## In-Ga-Zn oxide (amorphous, 2:1:1 metal atomic ratio), O atom (bonded to 2 In, 1 Ga and 1 Zn; 3.58 Å from the defect) at interstitial H (charge +1; as a hydroxyl; nearest metals In at 2.6 Å, In at 2.8 Å, In at 2.8 Å, In at 3.0 Å and Ga at 3.1 Å)
DFT (r2SCAN) results
remark: such values missed their lab check; a learned potential made the glass
quadrupole coupling C_Q of ¹⁷O: 4.88 MHz
field-gradient asymmetry η: 0.45

## the aqueous equilibrium [Mg(H2O)6]²⁺ ⇌ [Mg(OH)(H2O)5]⁺ + H⁺
ωB97M-V/SMD//B3LYP-D4 with no outer waters and a literature proton hydration energy results
remark: this method missed its lab check; the method's mean absolute error on like measurements is 4.1 log units
pKa at 25 °C: 10.1
standard Gibbs energy of reaction at 25 °C: 57.6 kJ/mol

## the aqueous reaction HF + Si(OH)3(AsH2) → SiF(OH)3 + AsH3, undissociated molecules at 1 mol/L in pure water, no explicit solvent
LC-ωPBE-D3(BJ)/SMD//B3LYP-D4 results
remark: checked against only a few measurements; the continuum hydrates HF too weakly
Gibbs energy of reaction at 25 °C: -117.4 kJ/mol

## unimolecular decomposition of the free AsI cation to I + As⁺
ωB97M-V//ωB97X-D3(BJ) results
remark: not checked against measurements; an atom's spin-orbit lowering may be too small
dissociation energy at 0 K: 3.18 eV

## single Sn interstitial in amorphous sp² BN, Fermi level at mid-gap
DFT (r2SCAN) results
remark: not checked against measurements; the glass is a bond-switching model; no lower charge was tried; the guest binds to a flaw of the glass in some cells; an electronic state is unsure
most stable charge state: 0.00 e

## 2 QL α-In2Se3 film (octahedral sides in, tetrahedral sides out) sheared from AbBcA BaCcB to AbBcA CbAaC stacking order, under a vertical pressure of 4 GPa, sites lettered from the bottom, anions in capitals
r²SCAN+rVV10 results
remark: not checked against measurements
magnitude of the electrostatic potential step across a lone α-In2Se3 layer on this lattice: 1.364 V

## a 5-layer stack of MoS2 in AbA BcB CaC BcB AbA stacking, sites lettered from the bottom, anions in capitals
r²SCAN+rVV10 results
remark: not checked against measurements
interlayer binding energy (per interface): 22.13 meV/Å²

## adlayer of CH3O on the Si termination of NiSi2(111), 1.15 nm² cell
optB88-vdW//rev-vdW-DF2 results
remark: not checked against measurements; the surface itself rearranges; may be far too high, as forms that rebuild the surface were set aside
mean formation energy per adsorbate (11.3 per nm², against CH4(g), H2O(g) and H2(g)): 0.40 eV

## Cu in place of one Mo atom in the top plane of the Mo(111) surface
BEEF-vdW on rescaled rev-vdW-DF2 geometries results
remark: the same calculation in rev-vdW-DF2 missed its lab check on pure metals
substitution energy (Cu taken from solid Cu, Mo returned to solid Mo): -0.30 eV

## aqueous reaction of H3PO4 plus H3O⁺ with B(OH)2-OSi(OH)3 (a cluster representing borosilicate glass) that breaks the B-O bond, 3 further explicit waters, etchant at 1 mol/L, its parts already together, associative path
PBE0-D3(BJ)/SMD//B3LYP-D4 results
remark: this method missed its lab check
Gibbs energy barrier at 25 °C (largest rise from the reactants or any minimum reached first): 50.0 kJ/mol
log10 of the Eyring rate per bond in s⁻¹ (25 °C, 1 mol/L of preassociated etchant): 4.0

## α-quartz SiO2(0001) with 9.7 F per nm²
HSE06//r²SCAN+rVV10 results
remark: a thin slab's edges, which may be those of its other face
conduction band minimum relative to the vacuum level: -2.56 eV

## a single W adatom on W(110) with Ge in a quarter of its top layer
transition-state theory on r²SCAN+rVV10 results
remark: not checked against measurements; the added element's arrangement is assumed; the prefactor is assumed, and may be tenfold off
rate per path of exchange with a surface atom (25 °C): 4.4e+08 s⁻¹
rate per path of exchange with a surface atom (100 °C): 2.4e+09 s⁻¹
rate per path of exchange with a surface atom (250 °C): 1.7e+10 s⁻¹
rate per path of exchange with a surface atom (400 °C): 5.2e+10 s⁻¹

## the gas-phase ion-pair formation e⁻ + ScH2 → ScH⁺ + H⁻ + e⁻
B2GP-PLYP-D3(BJ)//ωB97X-D3(BJ) results
remark: not checked against measurements
thermochemical threshold energy at 0 K: 8.47 eV

## NH3 adsorbed on zinc-blende ZnS(110), with one H2S for each top Zn, a third of them split into SH and H, coverage 0.82 per nm², intact
RPBE-D3//r²SCAN+rVV10 results
remark: not checked against measurements; the surface is metastable, as it has a lower form; at best metastable, as a reacted form is lower in r2SCAN+rVV10
adsorption energy (negative if bound): -0.47 eV

## Σ99 (557)[1-10] symmetric tilt grain boundary in diamond-cubic C
DFT-PBEsol results
remark: not checked against measurements; a lower structure may exist
grain boundary energy: 2.552 J/m²

## gas-phase ion-pair formation e⁻ + Te(iPr) → Te⁻ + iPr⁺ + e⁻
B2GP-PLYP-D3(BJ)//ωB97X-D3(BJ) results
remark: not checked against measurements; a structure keeps a stray imaginary mode
thermochemical threshold energy at 0 K: 7.55 eV

## cubic TiN (Fm-3m, no. 225), point defect Mn_Ti
RPBE on r²SCAN geometries results
magnetic moment of Mn: 3.58 μB

## clean Si(100)-p(2×2) with buckled dimers, intact adsorbed HfCl4, coverage 0.85 per nm²
r²SCAN on r²SCAN+rVV10 geometries results
remark: at best metastable, as a reacted form is lower
shift of the vacuum level by the adsorbate (relative to the adsorbate-free surface): 0.24 eV

## gaseous Si(CH2Ph)F3⁻, doublet, anion of: (benzyl)trifluorosilane
ωB97X-D3(BJ) results
remark: the ion is at best metastable
zero-point energy: 3.438 eV

## Cl-terminated Si(001)-(2×1), neutral As atom on Si's site, 2.36 nm² cell
r²SCAN+rVV10 results
mean length of the As atom's bonds to the host (in the sixth atomic layer): 2.42 Å
mean length of the As atom's bonds to the host (in the ninth atomic layer): 2.42 Å
mean length of the As atom's bonds to the host (in the top atomic layer, without that site's Cl): 2.43 Å

## amorphous Al2SiO5, reaction Si-O + H2O → Si-OH + H-O of one molecule with one Si-O bond, mean over 3 typical bonds
r²SCAN on r²SCAN+rVV10 geometries results
remark: barely checked against measurements; a learned potential made the glass; probably about 0.2 eV too low, to judge by coupled cluster on molecules; the search is unsure in glasses with a metal; at some sites the attacked bond doesn't fully break; at some sites a higher saddle may lie on the way
transition-state energy (relative to the free gas and the empty glass): 1.57 eV

## a-InGaZnO4 functionalized with OH at 6.9 groups/nm², C atom (bonded to 3 H and N; one of 2 alike) of intact adsorbed HNMe2, coverage 0.86 per nm²
r²SCAN ΔSCF on r²SCAN+rVV10 geometries results
remark: not checked against measurements; one small patch, and a learned potential made the glass; the surface is metastable, as it has a lower form
core-level C 1s binding-energy shift (relative to C bonded to 3 H and N in gaseous HNMe2): -0.40 eV
initial-state part of the C 1s shift (relative to C bonded to 3 H and N in gaseous HNMe2): 0.98 eV
final-state (screening) part of the C 1s shift (relative to C bonded to 3 H and N in gaseous HNMe2): -1.38 eV

## the reaction CCH2CH2CCCH2CHC* → CCH2CH2C* + CCH2CHC* on Ir(211)
harmonic transition-state theory on RPBE//rev-vdW-DF2 results
log10 of the forward rate constant in s⁻¹ (200 °C): -4.4
log10 of the forward rate constant in s⁻¹ (300 °C): -1.4
log10 of the forward rate constant in s⁻¹ (400 °C): 0.7
log10 of the backward rate constant in s⁻¹ (300 °C, per site at unit coverages): -1.9

## adlayer of Cp on Sc/Si-terminated ScSi(010) (axes c < a < b), 1.6 nm² cell
optB88-vdW//rev-vdW-DF2 results
remark: not checked against measurements; a forced packing, past saturation
mean formation energy per adsorbate (5.6 per nm², against CH4(g) and H2(g)): 5.20 eV